Task: estimate the Meep, on r²SCAN with the gap of HSE06 result for MgPdF6 (P-31c).
Answer: wire-grid extinction ratio at 193 nm 27.6 dB and wire-grid transmittance at 193 nm 31 %

Q: What does Meep, on r²SCAN with the gap of G0W0 from r²SCAN give for K4Ba2Y2Se6IBr (Pm) (gap: G0W0, wavelength: 193, period: 100, width: 30, height: 150)?
A: The wire-grid extinction ratio at 193 nm is 33.2 dB and the wire-grid transmittance at 193 nm is 28 %.

Q: What does Meep, on r²SCAN with the gap of HSE06 give for Zn7GaCrSn3ON11 (Pmn21) (gap: HSE06, wavelength: 193, period: 100, width: 30, height: 150)?
A: The wire-grid extinction ratio at 193 nm is 51.8 dB and the wire-grid transmittance at 193 nm is 27 %.

Task: estimate the Meep, on r²SCAN with the gap of HSE06 result for Ba2La2TiNb2O12 (R-3).
Answer: wire-grid extinction ratio at 193 nm 34.6 dB and wire-grid transmittance at 193 nm 19 %

Task: estimate the Meep, on r²SCAN+U with the gap of HSE06 result for Cu2ZnTi2Ta2O12 (Pnnn).
Answer: wire-grid extinction ratio at 193 nm 55.6 dB and wire-grid transmittance at 193 nm 28 %

Task: estimate the Meep, on r²SCAN with the gap of G0W0 from r²SCAN result for Rb3Y2ScSe3S3 (C2/m) (gap: G0W0, wavelength: 193, period: 100, width: 30, height: 150).
Answer: wire-grid extinction ratio at 193 nm 31.5 dB and wire-grid transmittance at 193 nm 30 %

Q: What does Meep, on r²SCAN with the gap of HSE06 give for ZnAs2Cl2 (P-3m1)?
A: The wire-grid extinction ratio at 193 nm is 24.3 dB and the wire-grid transmittance at 193 nm is 28 %.

Task: estimate the Meep, on PBEsol with the gap of HSE06 result for zinc-blende MgSe (F-43m) (gap: HSE06, wavelength: 193, period: 100, width: 30, height: 150).
Answer: wire-grid extinction ratio at 193 nm 30.8 dB and wire-grid transmittance at 193 nm 26 %

Task: estimate the Meep, on r²SCAN with the gap of G0W0 from r²SCAN result for RbBa4Zr4N8F (I4/mmm) (gap: G0W0, wavelength: 193, period: 100, width: 30, height: 150).
Answer: wire-grid extinction ratio at 193 nm 40.8 dB and wire-grid transmittance at 193 nm 26 %

Task: estimate the Meep, on r²SCAN result for CaDy3Ni6P6O2 (Pmma).
Answer: wire-grid extinction ratio at 193 nm 40.6 dB and wire-grid transmittance at 193 nm 28 %

Q: What does Meep, on r²SCAN with the gap of HSE06 give for SrGeN2 (P21/c)?
A: The wire-grid extinction ratio at 193 nm is 39.1 dB and the wire-grid transmittance at 193 nm is 20 %.

Q: What does Meep, on r²SCAN+rVV10 with the gap of HSE06 give for Hg3As2S6 (P-3)?
A: The wire-grid extinction ratio at 193 nm is 28.5 dB and the wire-grid transmittance at 193 nm is 28 %.

Task: estimate the Meep, on r²SCAN result for Mg3AlN3 (R3m) (gap: own, wavelength: 193, period: 100, width: 30, height: 150).
Answer: wire-grid extinction ratio at 193 nm 37.9 dB and wire-grid transmittance at 193 nm 29 %

Task: estimate the Meep, on r²SCAN+U with the gap of HSE06 result for Cu5Ta3O10 (C2/m).
Answer: wire-grid extinction ratio at 193 nm 28.2 dB and wire-grid transmittance at 193 nm 28 %

Task: estimate the Meep, on r²SCAN+U with the gap of HSE06 result for Cu5TaO6 (P-1).
Answer: wire-grid extinction ratio at 193 nm 27.0 dB and wire-grid transmittance at 193 nm 28 %

Q: What does Meep, on r²SCAN with the gap of HSE06 give for BaMg3GeN4 (Cm)?
A: The wire-grid extinction ratio at 193 nm is 40.3 dB and the wire-grid transmittance at 193 nm is 26 %.

Task: estimate the Meep, on r²SCAN+rVV10 with the gap of HSE06 result for Cs2GeSbS4I (P21).
Answer: wire-grid extinction ratio at 193 nm 36.7 dB and wire-grid transmittance at 193 nm 27 %

Task: estimate the Meep, on r²SCAN with the gap of HSE06 result for Sr6ScGa(BO3)6 (R-3).
Answer: wire-grid extinction ratio at 193 nm -0.1 dB and wire-grid transmittance at 193 nm 96 %

Task: estimate the Meep, on r²SCAN result for Pt6AlSn (Fm-3m).
Answer: wire-grid extinction ratio at 193 nm 27.9 dB and wire-grid transmittance at 193 nm 28 %

Q: What does Meep, on r²SCAN with the gap of HSE06 give for Ag3TaS4 (P-43m) (gap: HSE06, wavelength: 193, period: 100, width: 30, height: 150)?
A: The wire-grid extinction ratio at 193 nm is 26.7 dB and the wire-grid transmittance at 193 nm is 31 %.

Task: estimate the Meep, on r²SCAN with the gap of HSE06 result for SrBi2O4 (C2/c).
Answer: wire-grid extinction ratio at 193 nm 42.0 dB and wire-grid transmittance at 193 nm 28 %

Task: estimate the Meep, on r²SCAN with the gap of HSE06 result for Ba3ReN4H (I4/mcm).
Answer: wire-grid extinction ratio at 193 nm 38.1 dB and wire-grid transmittance at 193 nm 26 %

Task: estimate the Meep, on r²SCAN with the gap of HSE06 result for Na2BaS2 (P-3m1).
Answer: wire-grid extinction ratio at 193 nm 37.8 dB and wire-grid transmittance at 193 nm 29 %

Task: estimate the Meep, on r²SCAN+rVV10 with the gap of HSE06 result for PbGeO3 (R-3).
Answer: wire-grid extinction ratio at 193 nm 30.1 dB and wire-grid transmittance at 193 nm 28 %